Simulation summary

V_O with NH added near the interface of m-HfO2(001) on a-SiO2, 0.2 Å into the monoclinic HfO2 from interface 1; HISS (remark: one site in one model; not checked against measurements); NH binding energy (positive = bound) vs. the free radical, charge state +1 before and after 4.87 eV; NH binding energy (positive = bound) vs. the free radical, charge state 0 before and after 6.81 eV; binding energy (positive if bound) relative to a free NH radical (Fermi level at the CBM of monoclinic HfO2) 6.09 eV
regular C-C bond with added NH near the interface of SiO2 on the polar faces of 4H-SiC (model 4), 1.1 Å into the 4H-SiC from interface 1, the Si face, (0001), of 4H-SiC against SiO2; r2SCAN meta-GGA (remark: one site in one model; a lower structure may be missing; the defect moves or rebonds away from this site; not checked against measurements); NH binding energy (positive = bound) vs. the free radical, charge state 0 before and after 3.47 eV; binding energy (positive if bound) relative to a free NH radical (Fermi level at mid-gap of 4H-SiC) 3.47 eV; binding energy (positive if bound) relative to a free NH radical (Fermi level at the CBM of 4H-SiC) 3.47 eV
V_O with NH added, near the amorphous SiO2/amorphous InGaZnO4 interface, 2.2 Å into the amorphous InGaZnO4 from interface 1; r2SCAN meta-GGA (remark: one site in one model; not checked against measurements); NH binding energy (positive = bound) vs. the free radical, charge state +1 before and after 3.78 eV; NH binding energy (positive = bound) vs. the free radical, charge state 0 before and after 4.79 eV
O vacancy complexed with NH near the HfO2-Si(001) interface, 0.3 Å into the amorphous HfO2 from interface 1, the upper (001) face of Si against HfO2; HISS (remark: one site in one model; a lower structure may be missing; the passivant doesn't stay bonded at the defect; includes a wider rearrangement of the stack; its depth differs with its charge; not checked against measurements); NH binding energy (positive = bound) vs. the free radical, charge state +2 before and after 8.42 eV
O vacancy with added NH near the interface of orthorhombic Hf0.5Zr0.5O2(100) on amorphous Al2O3, 0.0 Å into the amorphous Al2O3 from interface 1; HISS (remark: one site in one model; a lower structure may be missing; the passivant doesn't stay bonded at the defect; not checked against measurements); NH binding energy (positive = bound) vs. the free radical, charge state +2 before and after 1.56 eV; binding energy (positive if bound) relative to a free NH radical (Fermi level at the VBM of orthorhombic Hf0.5Zr0.5O2) 5.94 eV